MgSi2As2Br2 (space group #166) was studied in r2SCAN+rVV10, where its ρ equals 3.79 g/cc, its signed distance to the hull of all other phases (positive above) equals 19 meV/atom and its cohesive energy equals 3.71 eV atom⁻¹.

Within r2SCAN+rVV10, KCuS (space group #63) is found to have a ρ of 2.82 g/cc, a signed distance to the hull of all other phases (positive above) of 12 meV/atom and a cohesive energy of 3.56 eV atom⁻¹.

Sc4PtAu3 (space group #229) was studied in revTPSS, where its ρ equals 10.77 g/cc and its density of states at the Fermi level equals 0.68 per eV per atom.

Within r²SCAN, CrTiN2 (space group #63) is found to have a ρ of 5.38 g/cc, a signed distance to the hull of all other phases (positive above) of 214 meV/atom, a cohesive energy of 5.63 eV atom⁻¹ and a density of states at the Fermi level of 0.16 per eV per atom.

Sr9O7 (space group #166) was studied in r2SCAN+rVV10, where its ρ equals 4.57 g/cc, its signed distance to the hull of all other phases (positive above) equals 64 meV/atom, its cohesive energy equals 4.94 eV atom⁻¹ and its density of states at the Fermi level equals 0.16 per eV per atom.

Within r²SCAN, ErIrH6 (space group #166) is found to have a ρ of 9.36 g/cc and a signed distance to the hull of all other phases (positive above) of -51 meV/atom.

Sc3Ti4N8 (space group #166) was studied in r²SCAN, where its ρ equals 4.53 g/cc, its signed distance to the hull of all other phases (positive above) equals 56 meV/atom, its cohesive energy equals 6.49 eV atom⁻¹ and its density of states at the Fermi level equals 0.13 per eV per atom.

Y4CON2 (space group #166) was studied in r²SCAN, where its ρ equals 5.68 g/cc, its signed distance to the hull of all other phases (positive above) equals 41 meV/atom, its cohesive energy equals 6.48 eV atom⁻¹ and its density of states at the Fermi level equals 0.24 per eV per atom.

Within r²SCAN, potassium iodate (space group #161) is found to have a ρ of 4.00 g/cc, a signed distance to the hull of all other phases (positive above) of -93 meV/atom and a cohesive energy of 3.12 eV atom⁻¹. When KIO3 (triclinic, P1) is measured, the density is 3.89 g/cm³.

BaEuF4 (space group #11) was studied in r²SCAN, where its ρ equals 6.22 g/cc, its signed distance to the hull of all other phases (positive above) equals 25 meV/atom and its cohesive energy equals 5.40 eV atom⁻¹.

Within r²SCAN, pyrite-type CdS2 (space group #205) is found to have a ρ of 4.59 g/cc and a cohesive energy of 2.82 eV atom⁻¹.

CoCr3RhO12 (space group P-1) was studied in r2SCAN+U, where its ρ equals 3.41 g/cc and its signed distance to the hull of all other phases (positive above) equals 42 meV/atom.

Within r²SCAN, Pd4GaTh2O3 (space group #139) is found to have a ρ of 10.52 g/cc, a signed distance to the hull of all other phases (positive above) of 105 meV/atom, a cohesive energy of 6.14 eV atom⁻¹ and a density of states at the Fermi level of 0.07 per eV per atom.

ReB3 (space group P-6m2) was studied in r²SCAN, where its ρ equals 10.81 g/cc, its signed distance to the hull of all other phases (positive above) equals 29 meV/atom, its cohesive energy equals 6.78 eV atom⁻¹ and its density of states at the Fermi level equals 0.15 per eV per atom.

Within r²SCAN, V2WRe (space group #131) is found to have a ρ of 13.51 g/cc, a signed distance to the hull of all other phases (positive above) of 140 meV/atom, a cohesive energy of 6.38 eV atom⁻¹ and a density of states at the Fermi level of 0.78 per eV per atom.

Within r2SCAN+rVV10, NdRhTe (space group #216) is found to have a ρ of 8.61 g/cc and a signed distance to the hull of all other phases (positive above) of -24 meV/atom.

Hf3Be2Ge2 (space group Immm) was studied in r²SCAN, where its ρ equals 10.54 g/cc, its signed distance to the hull of all other phases (positive above) equals -46 meV/atom, its cohesive energy equals 5.57 eV atom⁻¹ and its density of states at the Fermi level equals 0.28 per eV per atom.

Within r²SCAN, post-perovskite CaPtO3 is found to have a ρ of 8.23 g/cc, a signed distance to the hull of all other phases (positive above) of -16 meV/atom and a cohesive energy of 5.05 eV atom⁻¹.

Within r2SCAN+rVV10, Bi4S5 (space group #87) is found to have a ρ of 6.79 g/cc, a signed distance to the hull of all other phases (positive above) of 162 meV/atom, a cohesive energy of 3.10 eV atom⁻¹ and a density of states at the Fermi level of 0.48 per eV per atom.

MgHgSn2As4 (space group #82) was studied in r2SCAN+rVV10, where its ρ equals 5.71 g/cc, its signed distance to the hull of all other phases (positive above) equals 13 meV/atom and its cohesive energy equals 2.93 eV atom⁻¹.

Within r²SCAN, Cs8KYZr3Sb8 (space group #5) is found to have a ρ of 4.07 g/cc, a signed distance to the hull of all other phases (positive above) of 12 meV/atom and a cohesive energy of 3.01 eV atom⁻¹.

Mg3B2 (space group #166) was studied in r2SCAN+rVV10, where its ρ equals 2.17 g/cc, its signed distance to the hull of all other phases (positive above) equals 21 meV/atom, its cohesive energy equals 3.70 eV atom⁻¹ and its density of states at the Fermi level equals 0.22 per eV per atom.

orthorhombic lanthanum iron oxide was studied in r2SCAN+U, where its ρ equals 6.60 g/cc and its signed distance to the hull of all other phases (positive above) equals -80 meV/atom. When it is measured, the density is 6.63 g/cm³ (orthorhombic).

tetragonal MnFeAs (space group P4/nmm) was studied in r²SCAN, where its ρ equals 7.03 g/cc, its signed distance to the hull of all other phases (positive above) equals 4 meV/atom, its cohesive energy equals 3.88 eV atom⁻¹ and its density of states at the Fermi level equals 0.34 per eV per atom.

D03 Cu3Al was studied in r²SCAN, where its ρ equals 7.48 g/cc, its signed distance to the hull of all other phases (positive above) equals 17 meV/atom, its cohesive energy equals 4.00 eV atom⁻¹ and its density of states at the Fermi level equals 0.26 per eV per atom.

Ca2InS3 (space group #164) was studied in r2SCAN+rVV10, where its ρ equals 3.53 g/cc, its signed distance to the hull of all other phases (positive above) equals 152 meV/atom, its cohesive energy equals 4.46 eV atom⁻¹ and its density of states at the Fermi level equals 0.34 per eV per atom.

Within r²SCAN, Cs2LiScF6 (space group #225) is found to have a ρ of 4.44 g/cc, a signed distance to the hull of all other phases (positive above) of 36 meV/atom and a cohesive energy of 4.77 eV atom⁻¹.

Within r2SCAN+U, TiTaVO6 (space group #109) is found to have a ρ of 6.37 g/cc and a signed distance to the hull of all other phases (positive above) of 5 meV/atom.

RuP4 (space group C2/c) was studied in r²SCAN, where its ρ equals 4.82 g/cc, its signed distance to the hull of all other phases (positive above) equals 18 meV/atom and its cohesive energy equals 4.48 eV atom⁻¹. Measurements on RuP4 (r (CdP4 type), P21/c) find a density of 4.86 g/cm³ (298 K, X-ray density).

SrAgAlSb2 (space group #156) was studied in HSE06, where its ρ equals 5.39 g/cc and its signed distance to the hull of all other phases (positive above) equals 125 meV/atom.

BaSiI (space group #25) was studied in r²SCAN, where its ρ equals 3.87 g/cc and its cohesive energy equals 3.83 eV atom⁻¹.

Hf3V4O16 (space group P-1) (no spin) was studied in r2SCAN+U, where its ρ equals 6.52 g/cc.